Relaxed structures from a DFT study of interstitial N at the (113) twin boundary in C54 TiSi2

They can include metastable forms and reference structures, such as a clean host or a free molecule. Learned potentials proposed many of the starting structures, and made any amorphous part.

A slab (1 N, 96 Si and 48 Ti atoms), relaxed in r2SCAN with the first 20 atoms held:
145
Lattice="9.5151 0 0 3.6002 7.5218 0 0 0 40.75" pbc="T T F"
Si 5.832 3.123 18.405
Si 10.589 3.123 18.405
Si 4.633 6.003 18.535
Si 9.391 6.003 18.535
Ti 3.577 1.875 18.972
Ti 8.335 1.875 18.972
Si 1.158 0.936 19.682
Si 5.915 0.936 19.682
Ti 2.395 4.929 19.682
Ti 7.152 4.929 19.682
Si 4.847 6.037 20.796
Si 9.605 6.037 20.796
Si 2.337 2.722 20.983
Si 7.095 2.722 20.983
Si 7.171 7.128 21.169
Si 11.928 7.128 21.169
Ti 4.743 3.61 21.492
Ti 9.501 3.61 21.492
Ti 1.103 0.764 22.145
Ti 5.861 0.764 22.145
Si 3.616 1.437 6.501
Si 8.374 1.437 6.501
Si 5.986 4.774 6.723
Si 10.744 4.774 6.723
Si 1.204 0.367 7.07
Si 5.962 0.368 7.07
Ti 3.625 3.852 7.303
Ti 8.383 3.853 7.303
Si 5.994 2.652 7.944
Si 10.752 2.651 7.944
Ti 7.216 6.764 7.853
Ti 11.973 6.765 7.853
Si 4.798 5.711 8.592
Si 9.555 5.711 8.592
Si 3.582 1.588 8.893
Si 8.34 1.588 8.893
Si 2.404 4.486 9.41
Si 7.162 4.486 9.41
Ti 1.212 0.486 9.661
Ti 5.969 0.486 9.661
Ti 4.811 3.352 10.214
Ti 9.569 3.352 10.214
Si 7.216 6.82 10.403
Si 11.973 6.82 10.403
Si 2.437 2.229 11.026
Si 7.195 2.229 11.026
Si 4.76 5.723 11.156
Si 9.518 5.723 11.156
Si 4.736 1.111 11.779
Si 9.493 1.111 11.779
Ti 2.406 4.582 11.959
Ti 7.164 4.582 11.959
Ti 5.987 7.486 12.543
Ti 10.745 7.486 12.543
Si 4.803 3.428 12.766
Si 9.56 3.428 12.765
Si 3.641 6.334 13.337
Si 8.398 6.334 13.337
Si 2.361 2.324 13.533
Si 7.119 2.324 13.533
Si 5.945 5.223 14.09
Si 10.703 5.222 14.09
Ti 4.767 1.169 14.316
Ti 9.525 1.169 14.316
Ti 3.588 4.081 14.92
Ti 8.346 4.081 14.92
Si 2.418 0.014 15.095
Si 7.175 0.013 15.095
Si 5.989 2.917 15.717
Si 10.747 2.917 15.717
Si 3.559 6.45 15.858
Si 8.317 6.45 15.858
Si 3.535 1.815 16.439
Si 8.293 1.815 16.439
Ti 5.987 5.264 16.628
Ti 10.744 5.264 16.627
Ti 1.188 0.714 17.243
Ti 5.945 0.714 17.243
Si 3.605 4.074 17.487
Si 8.363 4.074 17.487
Si 7.144 7.067 18.029
Si 11.901 7.067 18.028
Si 2.358 4.874 22.314
Si 7.117 4.873 22.314
Si 3.531 1.904 22.946
Si 8.29 1.902 22.945
Si 4.795 5.929 23.191
Si 9.556 5.928 23.194
Si 5.934 3.08 23.689
Si 10.695 3.078 23.691
Ti 7.147 7.061 23.845
Ti 11.906 7.06 23.852
Ti 3.537 4.167 24.488
Ti 8.295 4.166 24.492
Si 1.137 0.72 24.68
Si 5.894 0.722 24.677
Si 5.931 5.324 25.293
Si 10.691 5.324 25.308
Si 3.584 1.819 25.453
Si 8.343 1.82 25.456
Si 3.602 6.436 26.031
Si 8.36 6.44 26.014
Ti 5.949 2.962 26.236
Ti 10.705 2.958 26.238
Ti 2.357 0.067 26.823
Ti 7.108 0.071 26.817
Si 3.536 4.119 27.03
Si 8.301 4.121 27.033
Si 4.71 1.218 27.604
Si 9.469 1.2 27.605
Si 5.973 5.223 27.764
Si 10.746 5.231 27.791
Si 2.407 2.305 28.394
Si 7.172 2.319 28.4
Ti 3.6 6.368 28.583
Ti 8.335 6.388 28.555
Ti 4.762 3.471 29.163
Ti 9.535 3.475 29.172
Si 7.087 0.019 29.368
Si 5.944 7.497 29.389
Si 7.097 4.6 29.894
Si 2.391 4.595 29.959
Si 4.839 1.085 30.134
Si 9.526 1.113 30.111
Si 9.576 5.752 30.657
Si 4.826 5.658 30.777
Ti 2.425 2.217 30.935
Ti 7.186 2.193 31.001
Ti 11.967 6.834 31.437
Ti 7.17 6.818 31.53
Si 4.765 3.341 31.667
Si 9.672 3.495 31.723
Si 1.121 0.314 32.2
Si 7.491 4.388 32.237
Si 2.267 4.496 32.45
Si 5.164 0.943 32.607
Ti 9.514 5.94 33.154
Si 7.397 0.754 33.332
Ti 4.623 5.408 33.462
Ti 3.379 2.586 33.742
Ti 6.163 2.99 33.888
Si 2.554 0.084 34.044
Si 11.806 6.144 34.189
Si 7.211 5.511 34.266
N 4.581 3.642 34.634

A slab (96 Si and 48 Ti atoms), relaxed in r2SCAN with the first 20 atoms held:
144
Lattice="9.5151 0 0 3.6002 7.5218 0 0 0 40.75" pbc="T T F"
Si 5.832 3.123 18.405
Si 10.589 3.123 18.405
Si 4.633 6.003 18.535
Si 9.391 6.003 18.535
Ti 3.577 1.875 18.972
Ti 8.335 1.875 18.972
Si 1.158 0.936 19.682
Si 5.915 0.936 19.682
Ti 2.395 4.929 19.682
Ti 7.152 4.929 19.682
Si 4.847 6.037 20.796
Si 9.605 6.037 20.796
Si 2.337 2.722 20.983
Si 7.095 2.722 20.983
Si 7.171 7.128 21.169
Si 11.928 7.128 21.169
Ti 4.743 3.61 21.492
Ti 9.501 3.61 21.492
Ti 1.103 0.764 22.145
Ti 5.861 0.764 22.145
Si 3.616 1.438 6.501
Si 8.372 1.438 6.501
Si 5.987 4.774 6.722
Si 10.744 4.774 6.723
Si 1.204 0.368 7.07
Si 5.962 0.368 7.07
Ti 3.626 3.853 7.303
Ti 8.383 3.853 7.303
Si 5.994 2.652 7.943
Si 10.753 2.652 7.944
Ti 7.216 6.765 7.853
Ti 11.974 6.765 7.853
Si 4.798 5.711 8.592
Si 9.556 5.711 8.592
Si 3.582 1.589 8.893
Si 8.341 1.589 8.893
Si 2.404 4.487 9.41
Si 7.162 4.487 9.41
Ti 1.212 0.486 9.661
Ti 5.97 0.486 9.661
Ti 4.811 3.353 10.213
Ti 9.569 3.353 10.214
Si 7.216 6.82 10.403
Si 11.974 6.82 10.403
Si 2.438 2.229 11.026
Si 7.195 2.23 11.026
Si 4.76 5.723 11.156
Si 9.518 5.723 11.156
Si 4.736 1.112 11.779
Si 9.494 1.112 11.779
Ti 2.407 4.583 11.959
Ti 7.164 4.583 11.959
Ti 5.988 7.487 12.543
Ti 10.745 7.487 12.543
Si 4.803 3.428 12.766
Si 9.56 3.428 12.765
Si 3.641 6.334 13.337
Si 8.398 6.334 13.337
Si 2.361 2.324 13.533
Si 7.119 2.324 13.533
Si 5.946 5.223 14.09
Si 10.703 5.223 14.09
Ti 4.768 1.169 14.315
Ti 9.525 1.169 14.316
Ti 3.588 4.081 14.92
Ti 8.346 4.081 14.92
Si 2.418 0.014 15.095
Si 7.175 0.014 15.095
Si 5.989 2.917 15.717
Si 10.747 2.917 15.717
Si 8.317 6.45 15.858
Si 3.559 6.45 15.858
Si 3.535 1.816 16.439
Si 8.293 1.816 16.439
Ti 5.987 5.264 16.628
Ti 10.744 5.264 16.627
Ti 1.188 0.714 17.243
Ti 5.945 0.714 17.243
Si 3.605 4.074 17.487
Si 8.363 4.074 17.487
Si 7.144 7.067 18.029
Si 11.901 7.067 18.027
Si 2.358 4.874 22.313
Si 7.117 4.873 22.315
Si 3.532 1.903 22.946
Si 8.29 1.903 22.947
Si 4.798 5.929 23.192
Si 9.555 5.928 23.194
Si 5.935 3.081 23.691
Si 10.694 3.079 23.689
Ti 7.148 7.06 23.848
Ti 11.906 7.061 23.849
Ti 3.537 4.167 24.485
Ti 8.295 4.166 24.492
Si 1.137 0.723 24.678
Si 5.894 0.72 24.681
Si 5.931 5.322 25.297
Si 10.693 5.328 25.304
Si 3.583 1.819 25.455
Si 8.343 1.817 25.459
Si 3.599 6.442 26.026
Si 8.362 6.433 26.021
Ti 5.947 2.957 26.238
Ti 10.699 2.962 26.233
Ti 2.353 0.063 26.819
Ti 7.112 0.069 26.829
Si 3.542 4.124 27.022
Si 8.293 4.117 27.037
Si 4.713 1.208 27.611
Si 9.466 1.215 27.618
Si 5.974 5.217 27.771
Si 10.743 5.235 27.788
Si 2.407 2.316 28.364
Si 7.172 2.314 28.411
Ti 3.597 6.383 28.572
Ti 8.333 6.374 28.564
Ti 4.751 3.462 29.16
Ti 9.541 3.483 29.168
Si 7.102 0.008 29.397
Si 5.938 7.508 29.376
Si 2.382 4.631 29.932
Si 7.089 4.57 29.917
Si 4.82 1.078 30.123
Si 9.553 1.125 30.145
Si 4.828 5.661 30.722
Si 9.557 5.772 30.696
Ti 2.406 2.265 30.878
Ti 7.159 2.166 31.03
Ti 7.163 6.786 31.486
Ti 12.019 6.841 31.485
Si 4.699 3.345 31.717
Si 9.625 3.552 31.703
Si 1.295 0.432 32.294
Si 7.406 4.329 32.306
Si 2.285 4.479 32.434
Si 5.076 0.857 32.613
Ti 9.421 5.877 33.214
Si 7.294 0.693 33.329
Ti 4.646 5.596 33.267
Ti 3.149 2.311 33.502
Ti 6.042 2.87 33.818
Si 6.461 7.406 34.099
Si 11.811 6.072 34.184
Si 7.041 5.202 34.479
